Task: estimate the DFT (r2SCAN) result for an O atom (bonded to 1 In and 3 Zn; 2.91 Å from the defect) at interstitial H (charge +1; as a hydroxyl; nearest metals Zn at 2.2 Å, In at 2.5 Å, In at 2.5 Å, Zn at 2.7 Å and In at 2.8 Å) in amorphous indium zinc oxide with an atomic In:Zn ratio of 5:1 (remark: such values missed their lab check; a learned potential made the glass).
Answer: quadrupole coupling C_Q of ¹⁷O -2.65 MHz and field-gradient asymmetry η 0.29

Task: estimate the ωB97M-V/C-PCM//B3LYP-D4 result for Si-O hydrolysis of Si(NH2)2(OH)-OSiH3 (SiON cluster model) by H2O(l) (associative reaction in pure water with 3 more waters included explicitly) (remark: this method missed its lab check).
Answer: Gibbs energy of the reactant complex relative to the separated reactants (25 °C) 14.9 kJ/mol, Gibbs energy of the first transition state relative to the separated reactants (Si-O forms and 2 H transfers, 25 °C) 71.6 kJ/mol, Gibbs energy of the first intermediate relative to the separated reactants (adduct, 25 °C) -4.4 kJ/mol, Gibbs energy of the second transition state relative to the separated reactants (H transfer, 25 °C) 15.9 kJ/mol, Gibbs energy of the second intermediate relative to the separated reactants (adduct, 25 °C) 11.6 kJ/mol and Gibbs energy of the third transition state relative to the separated reactants (Si-O forms and H transfer, 25 °C) 55.5 kJ/mol